Simulation summary

When an O vacancy trapping two H in amorphous InGaZnO<sub>4</sub> prepared by cooling at 270 K/ps (site-averaged value) is calculated with HSE06 (relaxed in HSE06) + transition-state theory with r²SCAN prefactors (remark: a learned potential made the glass; not checked against measurements), the base-10 logarithm of the transition-state-theory rate (per second) of the lowest-barrier H hop between metal neighbors, q = 0, 100 °C is 0.6, the base-10 logarithm of the transition-state-theory rate (per second) of the lowest-barrier H hop between metal neighbors, q = 0, 250 °C is 4.1 and the base-10 logarithm of the transition-state-theory rate (per second) of the lowest-barrier H hop between metal neighbors, q = 0, 400 °C is 6.0.

We ran RPBE on the asymmetric 48.6° grain boundary (2 -5 0)/(-14 -1 8) (Σ87) in L12 Al3Sc (remark: not checked against measurements) and found that its grain boundary formation energy is 1.02 J/m^2.